First-principles data

compound; system; theory; remark; result
phosphosilicate glass with one P to eight Si (modelled as Si32P4O74); reaction Si-O + HCl → Si-Cl + H-O of one molecule with one Si-O bond, at one 1.63 Å bond picked for a low transition state, with the attacked Si bonded to 4 O, and the leaving O to 2 Si at an angle of 127° to the bond, with the molecule beside it, before it reacts; r2SCAN+rVV10; the glass is a bond-switching model; "Si–O distance (attacked atom to leaving atom) 1.64 Å; Si–Cl_mol distance at the attacked Si 3.91 Å; distance d(Cl–H) between the molecule's Cl and the H being transferred 1.29 Å; distance between the leaving O and the transferred H 1.91 Å"
monoclinic HfO2; interstitial titanium atom, charge +3, spin 1/2, about C1 symmetry, nucleus: O with 1 Ti at 2.15 Å and 4 Hf at 2.20 to 2.44 Å, 2.15 Å from the atom with the most spin; DFT-HSE06; -; "isotropic hyperfine interaction with the oxygen-17 nucleus -1.30 MHz; ¹⁷O dipolar hyperfine coupling T (A∥ = a_iso + 2T) -3.98 MHz; quadrupolar coupling constant χ of oxygen-17 -2.48 MHz; η_EFG 0.68; spin-up minus spin-down electron count in the atom's Voronoi cell 0.028 electrons; atomic p spin population ρ_p (PAW sphere) 0.009 electrons"
the reaction Si3H8* → SiH3SiHSiH3* + H* on Si-terminated C54-TiSi2(111) precovered with 10.3 Cl per nm²; 1.36 nm² cell; harmonic transition-state theory on optB88-vdW//rev-vdW-DF2; "the same calculation in rev-vdW-DF2 missed its lab check on clean surfaces' barriers; the surface itself rearranges; the layer rearranges into a lower form than its reference; an adsorbed state may be short-lived; the layer rearranges into a higher form than its reference, and a lower one may exist; the layer has a lower arrangement that the search missed; counts from the reactant's rearranged layer; the top may be too high, as its layer is in a higher form than the reactant's; may include a further rebuilding of the surface"; log10 of the reverse rate coefficient in s⁻¹ per surface site at 300 °C, for unit coverages of the reacting species -3.5
O vacancy occupied by two H atoms in amorphous InGaZnO4 with a cooling rate of 3 K ps⁻¹; average over sites; HISS; "a learned potential made the glass; not checked against measurements"; "ΔE per H for filling the vacancy from H2(g), q = 0 (empty) → 0 (filled), E_F = E_CBM (negative = favorable) 0.09 eV; ΔE per H for filling the vacancy from H2(g), q = +2 (empty) → 0 (filled), E_F = E_CBM (negative = favorable) -0.27 eV"
gas-phase reaction Si(CH3)3(OCH3) + HOSiH2OSiH2OH → Si(CH3)3(OSiH2OSiH2OH) + CH3OH; "second reactant: a molecular model of a pair of neighbouring silanols; surface modeled: silica"; ωB97X-D3(BJ); -; "S(products) − S(reactants) at 298 K and 1 bar -24.1 J/(mol K); ΔZPVE from reactants to products 1.8 kJ/mol"
isolated neutral Sb–Hf diatomic system; zero of energy at infinitely separated atoms, lowest electronic state obtained; scalar-relativistic MP2; "not checked against measurements; lacks spin-orbit coupling, which matters here"; "E_int at R = 1.8 Å 8.383 eV; E_int at R = 2 Å 1.466 eV; E_int at R = 2.2 Å -1.543 eV; E_int at R = 2.4 Å -2.186 eV"
Ce-doped monoclinic Hf0.5Zr0.5O2 (P21/c) with 6.25% of cation sites substituted; epitaxially strained to the (111) plane of the polar phase at +3% biaxial strain, in its own lowest-energy orientation, single Hf15Zr15Ce2O64 SQS; DFT-r2SCAN; not checked against measurements; "mean static k value at fixed strain 21.5; out-of-plane static dielectric constant (constant strain, long axis ~55° and twofold axis ~55° from the film normal, normal inside the obtuse angle) 21.7; tr(ε_∞)/3 4.96; lowest principal low-frequency permittivity at constant strain, electronic plus ionic 17.7; intermediate principal static dielectric constant (strain-clamped) 22.4; maximum principal value of the clamped static dielectric tensor (constant strain) 24.4"
Sr-substituted polar orthorhombic ZrO2 with Sr on 3.12% of cation sites and 1.56% of the O sites vacant to compensate it; (111) thin film under +2% epitaxial strain, equal biaxial, one Zr31SrO63 SQS supercell, single-domain, Cartesian 1 along the longest lattice vector of the polar cell, 3 along +P with fluorite as the zero of polarization; DFT-r2SCAN; not checked against measurements; "elastic constant C11 253 GPa; elastic constant C22 347 GPa; elastic constant C33 352 GPa; elastic constant C23 108 GPa; elastic constant C13 68 GPa; elastic constant C12 91 GPa"